* Sc3Ru2IrAl3 (P-62m), (10-10) surface, 5.9 Å film: r2SCAN+SOC E_vac − EF 3.73 eV
* IrRhGe4 (I41/amd), (110) surface, 4.2 Å film: rVV10 E_vac − EF 4.78 eV
* ScInMnSe3 (Cmcm), (110) surface, 11.1 Å film: DFT-r2SCAN (remark: not the ground state) E_vac − EF 4.58 eV
* Ta2Nb2Mn (I4/mmm), (001) surface, 8.1 Å film: vdW-DF-cx E_vac − EF 3.53 eV